Computed values

Q: What does HSE06 give for Mg$_{10}$TiSnO$_8$(BO$_3$)$_4$ in C2/m, #12?
A: The calculated band gap with SOC is 5.29 eV, the mass density is 3.69 g/cm³ and the energy relative to competing phases is -3 meV atom⁻¹.